| compound | symmetry | functional | remark | result | experimental value |
|---|---|---|---|---|---|
| CsBr2Cl | Pmc21 | DFT-HSE06 | - | theoretical smallest direct band-gap energy E_g,dir 3.39 eV | - |
| Ag₂PbZnS₄ | I-4, no. 82 | DFT-HSE06 | - | theoretical smallest direct band-gap energy E_g,dir 0.65 eV | - |
| Ba₃(CN₂)Cl₄ | R-3m, no. 166 | DFT-HSE06 | - | theoretical smallest direct band-gap energy E_g,dir 4.15 eV | - |
| Si₂O₃F₂ | Cc, no. 9 | DFT-HSE06 | - | theoretical smallest direct band-gap energy E_g,dir 8.08 eV | - |
| LaTmO3 | Pnma | DFT-HSE06 | 4f levels left out | theoretical smallest direct band-gap energy E_g,dir 6.45 eV | - |
| Rb2AlBO4 | F-43m | DFT-HSE06 | - | theoretical smallest direct band-gap energy E_g,dir 6.46 eV | - |
| CsRbGeF₄ | Pnma, no. 62 | DFT-HSE06 | - | theoretical smallest direct band-gap energy E_g,dir 4.12 eV | - |
| Li₂HfN₂ | P-3m1, no. 164 | DFT-HSE06 | - | theoretical smallest direct band-gap energy E_g,dir 3.83 eV | - |
| PtSnSe | R3, no. 146 | DFT-HSE06 | - | theoretical smallest direct band-gap energy E_g,dir 1.18 eV | - |
| WSeBr₄ | Cm, no. 8 | DFT-HSE06 | - | theoretical smallest direct band-gap energy E_g,dir 1.35 eV | - |
| CdSiP₂ | Pmc2₁, no. 26 | r²SCAN+rVV10 | - | theoretical smallest direct band-gap energy E_g,dir 0.88 eV | CdSiP2 (I-42d): smallest direct gap 2.71 eV (300 K, reflectance spectra) |
| hexagonal perovskite BaNiO₃ | - | DFT-HSE06 | - | theoretical smallest direct band-gap energy E_g,dir 3.25 eV | - |
| CaScReH₆ | F-43m, no. 216 | DFT-HSE06 | - | theoretical smallest direct band-gap energy E_g,dir 2.76 eV | - |
| NaTe2O6 | C2/m | DFT-PBEsol | - | theoretical smallest direct band-gap energy E_g,dir 0.60 eV | - |
| MoOF₄ | P2₁, no. 4 | DFT-HSE06 | - | theoretical smallest direct band-gap energy E_g,dir 5.63 eV | - |
| NaHgF3 | R3c | DFT-HSE06 | - | theoretical smallest direct band-gap energy E_g,dir 3.43 eV | - |
| Cs₂NiH₆ | Fm-3m, no. 225 | DFT-HSE06 | - | theoretical smallest direct band-gap energy E_g,dir 4.46 eV | - |
| MgSeO4 | Cmcm | DFT-HSE06 | - | theoretical smallest direct band-gap energy E_g,dir 5.45 eV | - |
| Na₂SrIn₂O₅ | Cm, no. 8 | DFT-HSE06 | - | theoretical smallest direct band-gap energy E_g,dir 3.50 eV; density 5.56 g cm⁻³ | - |
| LuCuS₂ | Pnma, no. 62 | DFT-HSE06 | - | theoretical smallest direct band-gap energy E_g,dir 2.83 eV; density 6.24 g cm⁻³; ΔE vs. competing phases -16 meV per atom | - |
| Cs4Sn2Te7 | C2/c | DFT-HSE06 | - | theoretical smallest direct band-gap energy E_g,dir 1.94 eV | - |
| MoSb₂O₆ | Pc, no. 7 | DFT-HSE06 | - | theoretical smallest direct band-gap energy E_g,dir 2.65 eV | - |
| ThCu2P2 | P-3m1 | DFT-HSE06 | - | theoretical smallest direct band-gap energy E_g,dir 0.98 eV | - |
| ordered Cs₂TeSe₁.₅S₀.₅ | P1, no. 1 | r²SCAN+rVV10 | - | theoretical smallest direct band-gap energy E_g,dir 1.21 eV | - |
| CaBr2·H2O | Imm2 | DFT-HSE06 | - | theoretical smallest direct band-gap energy E_g,dir 5.63 eV | - |
| Ag₂PdCl₄ | P4/mmm, no. 123 | DFT-r2SCAN | - | theoretical smallest direct band-gap energy E_g,dir 1.20 eV | - |
| CaIn₂Te₄ | I-42m, no. 121 | DFT-HSE06 | - | theoretical smallest direct band-gap energy E_g,dir 1.56 eV | - |
| SnNb2O6 | R3m | DFT-HSE06 | - | theoretical smallest direct band-gap energy E_g,dir 3.03 eV | - |
| BiBO₃ | R-3c, no. 167 | DFT-HSE06 | - | theoretical smallest direct band-gap energy E_g,dir 4.46 eV | - |
| RbF₃ | R-3m, no. 166 | PBE0 | - | theoretical smallest direct band-gap energy E_g,dir 5.32 eV; density 3.37 g cm⁻³ | - |
| AgBTe2 | I-42d | DFT-HSE06 | - | theoretical smallest direct band-gap energy E_g,dir 1.82 eV | - |
| RbScO2 | P63/mmc | DFT-HSE06 | - | theoretical smallest direct band-gap energy E_g,dir 5.56 eV | - |